Compound, Space group, Method, Remark, Enthalpy of formation [eV atom⁻¹]
stage-2 LiC12, -, r2SCAN+D3(BJ), -, -0.10
Cs2SrSnGeSe4, Cm, DFT-LDA, doubtful: it includes the strain energy of another functional's geometry, -1.06
TaMo3Ir8Co4, Cm, r2SCAN+rVV10, doubtful: it includes the strain energy of another functional's geometry, -0.26
MgZnTe2, Pmn21, PET-MAD-S 1.6 (machine-learned potential), -, -0.83
Ba2SrAu3O6, C2/m, DFT-LDA, doubtful: it includes the strain energy of another functional's geometry, -1.61
Y2ScInN4, Pmm2, HSE06 hybrid DFT, -, -1.33
Ca2SiTe4, Cmmm, DFT (PBEsol), -, -0.78
Li6TaNbO8, Pm, SevenNet-l3i5 (machine-learned potential), -, -2.43
NaAgCd2In2S6, Pm, DFT-LDA, doubtful: it includes the strain energy of another functional's geometry, -0.68
Li2TeCl6, P-31m, r2SCAN+D3(BJ)-ATM, -, -1.37
Ca6SnSiNF, F-43m, r2SCAN+SOC, -, -1.34
Hf2Pt2InSb, I-42d, PET-OMat-S (machine-learned potential), -, -0.90